First-principles data

NaGaAs (C2/m), (001) surface, 7.1 Å film by rVV10 => ionization potential 3.4 eV
Mg2Pb3S3Se2(11-20) (R3m, #160), 4.0 Å thick film by r²SCAN => ionization potential 5.5 eV
Hf4SnSe9Te (Cm, #8), 2D form, 1-layer slab by optPBE-vdW => ionization potential 5.5 eV
HgGeSe(1 1 0) (Pmn21, #31), 9.9 Å thick film by HSE => ionization potential 4.9 eV
InSnTe (R-3m, #166), 2D form, N = 2 layers by HSEsol => ionization potential 5.1 eV
BiSb2GaSe6, neutral Sb vacancy (5-fold site) in a sheet, 20-atom cell by HSE (remark: doubtful) => ionization potential 6.0 eV
TaO2 (P21/c), (010) surface, 4.8 Å film by optB88-vdW => ionization potential 5.0 eV
Pb4Se3Te (P4/mmm), (110) surface, 15.5 Å film by GGA-PBEsol => ionization potential 4.4 eV
WMo2Se3Te3, neutral selenium antisite on the tellurium site (next to 2 Mo and 1 W) in a sheet, 27-site supercell by GGA-PBEsol (remark: doubtful) => ionization potential 5.0 eV
MgZrO3(11-20) (R-3, #148), 10.7 Å thick film by HISS => ionization potential 8.0 eV
ordered Cd0.2Hg0.8S0.4Se0.6(1 0 0) (I-4m2, #119), 8.5 Å thick film by TASK => ionization potential 5.6 eV
1T-HfS2, 2D form, 1-layer slab by MS2 => ionization potential 6.7 eV
MgCu2SiS2Se2(1 1 0) (Fmm2, #42), 8.3 Å thick film by N12-SX => ionization potential 5.9 eV
ZrTeS4, neutral tellurium antisite on the zirconium site in a sheet, 36-site supercell by HSE => ionization potential 6.5 eV
FeP4, (110) film, about 9 Å thick by HSE12 => ionization potential 6.0 eV
ordered Ga0.2Al0.8As(1 0 0) (I-4m2, #119), 8.0 Å thick film by vdW-DF3-opt2 => ionization potential 5.4 eV